{"compound": "OH-terminated α-cristobalite SiO2(101) with 4.9 single Si-OH groups per nm²", "system": "band of the bend of OH bonded to Si (mixed with the Si-O stretch of OH bonded to Si; motion of the slab's own bonds; the lower in wavenumber of 2 such; 2 modes per cell) at the reacting site before the step Zn-O-H* + HfCl4 → Zn-O-HfCl3* + HCl (earlier: ZnMe2 binds at O-H and loses Me as CH4, then H2O replaces the grafted group's Me with OH, releasing CH4), supercell cross-section 1.6 nm²", "method": "r2SCAN+rVV10", "remark": "not checked against measurements", "IR intensity per cell with the field normal to the surface [km/mol]": 7.9}
{"compound": "reaction HCOOH* → HCO* + OH* on Ru(0001) precovered with 1.3 dmbd per nm²", "system": "1.59 nm² cell, dmbd: 2,3-dimethylbutadiene", "method": "harmonic transition-state theory on optB88-vdW//rev-vdW-DF2", "remark": "the same calculation in rev-vdW-DF2 missed its lab check on clean surfaces' barriers; an adsorbed state may be short-lived", "log10 of the backward rate constant in site⁻¹ s⁻¹ at 300 °C and unit coverages": 7.0}
{"compound": "zincblende indium phosphide", "system": "Re substitutional on In (Re_In), charge state 0", "method": "r2SCAN", "remark": "such values missed their lab check, which had only other elements; one k-point can split like atoms by about 0.3 eV", "P 2p ΔBE (initial state, defective minus perfect crystal, 4-atom average at 2.3 Å from the defect center) [eV]": 0.20, "In 3d ΔBE (initial state, defective minus perfect crystal, 11-atom average at 4.1 Å from the defect center) [eV]": -0.01, "P 2p ΔBE (initial state, defective minus perfect crystal, 4-atom average at 4.9 Å from the defect center) [eV]": -0.05}
{"compound": "free-standing (001) slab of polar orthorhombic (Pca21) ZrO2 with 6 cation layers", "system": "polar axis along c, 1×2 supercell (53 Å²) with 2 OH⁻ adsorbed on the positive surface and 2 H⁺ on the negative surface, 2 Nd substituting for Zr and 1 oxygen vacancy, dopants in the outermost cation layer of the negative polar surface", "method": "r2SCAN+rVV10", "remark": "not checked against measurements; sensitive to the arrangement of H; the k-mesh can miss a band edge; 4f levels left out", "surface ionization energy at the positive end of the polarization [eV]": 6.70, "E_vac − E_VBM at the negative polar surface [eV]": 5.96, "depth of the conduction band minimum below the vacuum level of the positive polar face [eV]": 2.65, "EA (negative polar face) [eV]": 1.91, "calculated band gap E_g (counting any surface states) [eV]": 4.04}
{"compound": "the reaction HCOOH* → CHOH* + O* on Ir(211) precovered with 1.8 CH2CHCH2 per nm²", "system": "1.09 nm² cell", "method": "optB88-vdW//rev-vdW-DF2", "remark": "not checked against measurements", "surface reaction energy ΔE, each adsorbate in its own cell [eV]": -0.51}
{"compound": "pristine Ta(110)", "system": "ordered monolayer of the amine C12H27N (R-NH2 → RNH2*, R = dodecyl)", "method": "r2SCAN+rVV10 on rev-vdW-DF2 geometries", "remark": "this kind of calculation missed its lab check", "surface coverage that minimizes the energy per molecule (out of 3.72, 4.35 and 5.21) [molecules/nm²]": 3.72}
{"compound": "wurtzite gallium nitride", "system": "Fe-Be pair (Fe_Ga–Be_i), Cs geometry, charge q = 0", "method": "r2SCAN", "mean separation of the defect's beryllium atom from 2 neighbouring nitrogen atoms [angstrom]": 1.612, "net integrated spin magnetization [μB]": 3}
{"compound": "clean In2O3(111) (bixbyite, space group Ia-3)", "system": "surface O atom (bonded to 3 In, and to C of the adsorbate; 0.1 Å above the adsorbate-free surface's top heavy atom) beside intact adsorbed acetic acid, coverage 0.56 × 10¹⁴ cm⁻²", "method": "HSE06 ΔSCF on r2SCAN+rVV10 geometries", "remark": "at best metastable, as a reacted form is lower", "BE(O 1s) relative to E_vac of the surface prior to adsorption (single-line experimental calibration) [eV]": 535.45, "ΔE_B(O 1s) relative to the substrate line [eV]": 0.55}
{"compound": "4H-silicon carbide", "system": "complex of a vanadium substitutional on Si and a C interstitial, 4H polytype, charge 0, spin 1/2, on the quasi-cubic site of Si, about Cs symmetry, nucleus: Si with 4 C at 1.84 to 1.90 Å, 3.13 Å from the atom with the most spin, mean of 2 alike", "method": "PBEsol on HSE06 geometries", "local spin population from Voronoi analysis [electrons]": 0.004}
{"compound": "hafnium oxide", "space_group": "Pca21", "system": "Sc-Ti pair (Sc_Hf–Ti_Hf), charge 0, spin 1/2, about C1 symmetry, nucleus: Sc with 7 O at 2.05 to 2.38 Å, part of the defect, 2.38 Å from the atom with the most spin", "method": "HSE06", "remark": "transition-metal guests' couplings missed their lab check; a lower, rearranged state exists; the electron may be partly the host's own", "isotropic ⁴⁵Sc hyperfine coupling constant A_iso [MHz]": -6.76, "⁴⁵Sc dipolar hyperfine coupling constant T (A_∥ = a_iso + 2T) [MHz]": 0.78}
{"compound": "wurtzite aluminum nitride", "system": "B-S pair (B_Al–S_N), lowest formation energy configuration for each q", "method": "HSE06", "remark": "not checked against measurements", "E(+/-) - E_VBM [eV]": 5.12, "pressure coefficient of ε(+1/-1) − E_V [meV/GPa]": 15, "d[E_C − ε(+1/-1)]/dP [meV/GPa]": 29}
{"compound": "wurtzite-phase Al0.67Sc0.33N(0001) layer between two platinum (111) contacts held at the same potential", "system": "8 cation planes thick, ordered alloy with zigzag chains of the rarer cation, fcc Pt strained to fit the film, abrupt single-domain model, polarized from bottom to top, with one N vacancy in the layer of cation plane 6 from the bottom, one per 55 Å², neutral cell, planes counted from the interface that the polarization points away from", "method": "r2SCAN+rVV10", "remark": "not checked against measurements", "DOS at the Fermi level in cation layer 7 [per eV per cation]": 0.0077, "DOS at the Fermi level in cation layer 8 [per eV per cation]": 0.018}
{"compound": "reaction Ni(tmeda)Cl* + Al(C2H5)3Cl* → Ni(tmeda)(C2H5)Cl* + Al(C2H5)2Cl* on Al-terminated NiAl(100)", "system": "tmeda: tetramethylethylenediamine", "method": "RPBE//rev-vdW-DF2", "remark": "this method puts whole depositions too far uphill; a bond is so stretched that an adsorbate may be little more than its pieces; a pose with a barely broken bond is lower", "surface reaction energy ΔE, each adsorbate in its own cell [eV]": 1.64}
{"compound": "amorphous In-Ga oxide (In:Ga = 1:2)", "system": "O atom (bonded to 1 In and 2 Ga; to 1 In and 1 Ga without the defect; 2.64 Å from the defect) at interstitial H (charge -1; as H on metal; nearest metals Ga at 1.5 Å, Ga at 2.5 Å, Ga at 3.0 Å, Ga at 3.1 Å and Ga at 3.3 Å)", "method": "r2SCAN", "remark": "such values missed their lab check; a learned potential made the glass; usually not the lowest form at this charge", "¹⁷O NMR quadrupolar coupling parameter C_Q [MHz]": 5.49, "EFG tensor asymmetry": 0.23}
{"compound": "CH3CH(CH3)OH(ads) → CH3C(CH3)OH(ads) + H(ads) on Rh(111) at a PF3 precoverage of 3.0 nm⁻²", "system": "cell cross-section 1.01 nm^2", "method": "rev-vdW-DF2", "remark": "this method missed its lab check on clean surfaces' barriers; any barrier to entering the layer is left out", "TS energy vs. gas-phase reactant [eV]": -0.19}
{"compound": "CF2O* → CFO* + F* on Pt(111)", "method": "optB88-vdW//rev-vdW-DF2", "remark": "the same calculation in rev-vdW-DF2 missed its lab check", "transition-state energy relative to the adsorbed reactant [eV]": 0.36, "TS energy vs. gas-phase reactant [eV]": 0.09}
{"compound": "elementary step cyclo[CH(SiCl3)CHCHCHCH]* → (Cp)* + SiCl3* on Sc/Si-terminated (010) ScSi in the c < a < b axis convention", "method": "optB88-vdW//rev-vdW-DF2", "remark": "the same calculation in rev-vdW-DF2 missed its lab check; no saddle was found on the path", "forward barrier on the proposed reaction coordinate, measured from the adsorbed reactant [eV]": 0.00, "barrier along the proposed path, relative to the gas-phase reactant [eV]": -2.00}
{"compound": "the gas-phase dissociative electron attachment e⁻ + YCl2(NHtBu) → YCl(NHtBu)⁻ + Cl", "method": "ωB97M-V//ωB97X-D3(BJ)", "remark": "not checked against measurements", "thermochemical threshold E_th(0 K) [eV]": 4.33}
{"compound": "niobium nitride", "space_group": "P-6m2", "system": "fluorine trapped by the nitrogen vacancy", "method": "r2SCAN+rVV10 on rescaled r2SCAN geometries", "remark": "not checked against measurements", "common logarithm of the vacancy content per matrix atom that puts half of the F in F–vacancy complexes at 100 °C": -53.8, "common logarithm of the vacancy content per matrix atom that puts half of the F in F–vacancy complexes at 400 °C": -30.2, "common logarithm of the vacancy content per matrix atom that puts half of the F in F–vacancy complexes at 800 °C": -19.2}
{"compound": "amorphous 1:2:1 indium-gallium-zinc oxide", "system": "In atom (bonded to 6 O; to 5 O without the defect; 2.96 Å from the defect) at interstitial H (charge -1; as H on metal; nearest metals Ga at 1.6 Å, Ga at 1.8 Å, Ga at 2.8 Å, In at 3.0 Å and Ga at 3.2 Å)", "method": "r2SCAN", "remark": "such values missed their lab check, which had only other elements; a learned potential made the glass; usually not the lowest form at this charge; the sign means little, as η is near 1", "quadrupole coupling constant C_Q of ¹¹⁵In [MHz]": -240, "EFG tensor asymmetry": 0.92}
{"compound": "MgZnO2 (Pmc21) with Mo on 6.25% of the Mg sites (1.3×10²¹ cm⁻³)", "system": "ordered alloy, periodic array of neutral dopants, at the undoped r2SCAN lattice, site symmetry 1, no spin-orbit coupling", "method": "HSE06 on r2SCAN geometries", "remark": "this method missed its lab check; another form is close in energy, and other methods may prefer it", "calculated electron-induced band gap change in the pristine host (jellium model, equal carrier density) [eV]": -0.164, "blue shift of the absorption edge of the undoped host at the same electron concentration in jellium [eV]": 0.994, "Drude effective mass of the pure host with as many conduction electrons on a homogeneous positive background [m0]": 0.473, "unscreened Drude plasma energy with the dopants replaced by jellium at the same free-electron density [eV]": 1.96}
{"compound": "zincblende gallium arsenide", "space_group": "F-43m", "system": "Ga-H pair (Ga_As–H_i), μ_tot(q = 0) = 1 μB, μ_tot(q = -1) = 0 μB", "method": "DD-r2SCAN", "E(0/-) - E_VBM [eV]": 0.46, "E_CBM - E(0/-) [eV]": 0.89}
{"compound": "copper dialuminide", "space_group": "I4/mcm", "system": "S at an interstitial site (S_i), theta phase, supercell of 96 atoms when defect-free", "method": "r2SCAN", "remark": "the lone S has another site of nearly the same energy; leaves out electrons at density maxima between the atoms", "Bader charge on S [e]": -1.80}
{"compound": "gaseous Ru(CO)3(PH3)", "system": "name: tricarbonyl(phosphine)ruthenium", "method": "binary-encounter-Bethe (BEB) theory on G0W0 levels//ωB97X-D3(BJ)", "remark": "not checked against measurements", "σ_ion (total, electron impact, 8 eV) [Å²]": 0.0889, "σ_ion (total, electron impact, 10 eV) [Å²]": 0.997, "σ_ion (total, electron impact, 12 eV) [Å²]": 2.10, "σ_ion (total, electron impact, 15 eV) [Å²]": 3.84, "σ_ion (total, electron impact, 20 eV) [Å²]": 8.05, "σ_ion (total, electron impact, 30 eV) [Å²]": 14.3}
{"compound": "monoclinic zirconia", "system": "Cl-vacancy pair (Cl_O–Va_O), charge 0, spin 1/2, on the O site with 3 Zr at a mean 2.09 Å and the O site with 3 Zr at a mean 2.09 Å, about C1 symmetry, nucleus: Zr with 5 O at 2.11 to 2.34 Å and 1 Cl at 2.42 Å, with the most spin", "method": "PBEsol on HSE06 geometries", "remark": "hardly checked against measurements for such a metal; the orbital term is left out, and may be large; the isotropic part lacks core polarization", "⁹¹Zr dipolar hyperfine term T (A∥ = a_iso + 2T) [MHz]": 10.3}
{"compound": "dititanium nitride", "space_group": "P42/mnm", "system": "Ir impurity, chemical-potential range limited by precipitation of the pure elements or by vacancies forming spontaneously, without other compounds as competing phases", "method": "optB86b-vdW on r2SCAN geometries", "remark": "not checked against measurements; a lower, disordered structure isn't counted; this route is in doubt", "activation energy for interstitial diffusion at equilibrium under Ti-rich conditions, referenced to the most stable site [eV]": 2.02, "activation energy for interstitial diffusion at equilibrium under N-rich conditions, referenced to the most stable site [eV]": 4.20}
{"compound": "(0001) surface of InN, hydrogen-terminated away from the reaction site", "system": "reaction H2(g) + C2H5* → H* + C2H6(g) (exchange with a surface group; the molecule's H atom bonds to the surface group's C atom, and the rest of the molecule stays on the surface) at a surface In atom, H-covered to 0.75 monolayer, next to an H-covered In, 1.30 nm² periodic surface cell", "method": "r2SCAN+rVV10", "ΔE_ZPE of the intrinsic activation barrier (adsorbed state → TS) [eV]": 0.01, "zero-point energy correction to the transition-state energy relative to the separated reactants [eV]": 0.08, "zero-point energy correction to the adsorption energy before reaction [eV]": 0.07, "zero-point vibrational contribution to the energy of reaction, from isolated reactants to isolated products [eV]": 0.17}
{"compound": "wurtzite-phase Al0.67Sc0.33N(0001) layer between two tungsten (110) contacts held at the same potential", "system": "8 cation planes thick, ordered alloy with zigzag chains of the rarer cation, bcc W strained to fit the film, abrupt single-domain model, polarized from bottom to top, with one N moved from the film's outermost layer into the electrode at the top interface, one per 83 Å², neutral cell, planes counted from the interface that the polarization points away from", "method": "r2SCAN+rVV10", "remark": "not checked against measurements", "band shift ΔE in cation layer 1 (defective minus pristine, Fermi levels aligned) [eV]": -0.01, "band shift ΔE in cation layer 2 (defective minus pristine, Fermi levels aligned) [eV]": -0.05, "band shift ΔE in cation layer 3 (defective minus pristine, Fermi levels aligned) [eV]": -0.10, "band shift ΔE in cation layer 4 (defective minus pristine, Fermi levels aligned) [eV]": -0.15, "band shift ΔE in cation layer 5 (defective minus pristine, Fermi levels aligned) [eV]": -0.21, "band shift ΔE in cation layer 6 (defective minus pristine, Fermi levels aligned) [eV]": -0.24}
{"compound": "fluorinated monoclinic ZrO2(-111), with 18.0 F per nm²", "system": "reaction Zr* + 4 F* + 4 H2(g) → Zr vacancy + ZrH4(g) + 4 HF(g) at a top Zr atom (originally bonded to 6 F; already out on the surface, 6.4 Å from its lattice site), in a rebuilt form of the surface, 1.33 nm² cell", "method": "r2SCAN+rVV10", "remark": "this method missed its lab check on which materials etch; the surface has many rebuilt forms, and lower ones may exist; the surface is metastable, as it has a lower form", "ΔE_rxn per atom removed (overall reaction) [eV]": 12.22}
{"compound": "intermediate in the aqueous cleavage of the Ge-O bond of Ge(GeH3)2(OH)-OGeH3 (a cluster model of germanium's native oxide) by OH⁻", "system": "3 further explicit waters, etchant at 1 mol/L, associative path; at this point: adduct", "method": "B3LYP-D4/C-PCM", "Ge–O(leaving group) distance [angstrom]": 2.034}
{"compound": "Ga-Zn-O in the amorphous phase (Ga:Zn at. ratio 2:1)", "system": "O atom (bonded to 2 Ga and 1 Zn; 2.76 Å from the defect) at interstitial H (charge +1; as a hydroxyl; nearest metals Ga at 2.3 Å, Ga at 2.5 Å, Ga at 2.5 Å, Ga at 2.7 Å and Zn at 2.8 Å)", "method": "HSE06 on r2SCAN geometries", "remark": "such values missed their lab check; a learned potential made the glass; includes a lasting rearrangement of the glass", "¹⁷O NMR quadrupolar coupling parameter C_Q [MHz]": 5.36}
{"compound": "2H-WSe2 (P63/mmc) with Cl on 6.25% of the Se sites (2.0×10²¹ cm⁻³)", "system": "bulk layered crystal, periodic array of neutral dopants, at the undoped r2SCAN+rVV10 lattice, no spin-orbit coupling", "method": "LAK on r2SCAN+rVV10 geometries", "remark": "not checked against measurements", "energy change from undoped to doped crystal for the lowest majority-spin sublevel of the conduction band minimum [eV]": -0.674, "spectral weight of the lowest sublevel of the split conduction band edge (majority spin) [%]": 15, "shift of the second-lowest majority-spin component of the split CBM relative to the undoped CBM [eV]": -0.210, "percentage spectral weight of the second-lowest split CBM level, majority-spin channel [%]": 58, "ΔE on doping of the third-lowest level into which the CB edge splits, majority spin [eV]": 0.201, "spectral weight of the third-lowest level into which the conduction band edge splits, majority spin [%]": 17}